DFT results

Compound, System, Theory, Remark, Result
Cl on O's site in a stack of amorphous SiO2 between W(110) electrodes with 1.8 more O per nm², "2.2 Å from the electrode's outer plane at interface 1, at a site bonded to 1 Si + 2 W, 8.8×10¹³ per cm²", PBEsol, one site in one model; the defect moves or rebonds away from this site, number of Bader electrons that the electrode gains from the defect -0.11; Bader charge of the Cl atom -0.56 e
N_i in an m-HfO2(010) stack with TiN(001) electrodes on both sides, "2.1 Å from the electrode's outer plane at interface 1, 9.4×10¹³ per cm²", HSE06, one site in one model; the defect moves or rebonds away from this site, number of Bader electrons that the electrode gains from the defect -1.44; Bader charge of the N atom -1.84 e
interstitial O in a stack of orthorhombic Hf0.5Zr0.5O2 between TiN(111) electrodes with 5.6 more O per nm², "1.2 Å from the electrode's outer plane at interface 1, 6.3×10¹³ per cm²", r2SCAN, one site in one model; the defect moves or rebonds away from this site, "number of Bader electrons that the electrode gains from the defect -0.01; length of the O atom's shortest bond, to Hf 2.04 Å; Bader charge of the O atom -1.39 e"
Cl on O's site in a stack of orthorhombic Hf0.5Zr0.5O2 between W(001) electrodes with 6.0 more O per nm², "1.5 Å from the electrode's outer plane at interface 1, at a site bonded to 1 W + 2 Zr, 7.5×10¹³ per cm²", HSE06, one site in one model; the defect moves or rebonds away from this site, number of Bader electrons that the electrode gains from the defect 0.45; Bader charge of the Cl atom -0.72 e